According to r2SCAN+rVV10, the etch step (*O)2SiF2 + HF(g) + NH3(g) → (*O)SiF3 + *OH + NH3(g) (HF breaking the Si-O back bond, with NH3 as the proton's relay; once the site has reacted with 1 HF) on amorphous SiO2 surface with 4.1 OH nm⁻² (at a site where one Si atom starts bonded to F at 1.57, F at 1.57, O at 1.61, O at 1.61 Å, 1.45 nm² cell) (remark: a proton is already shared or passed in the adsorbed state; one patch of a glass that a learned potential made; one site of one small amorphous model; the surface is metastable, as it has a lower form) has a ZPE correction to the coadsorption energy of the two reactant molecules before reaction of 0.19 eV.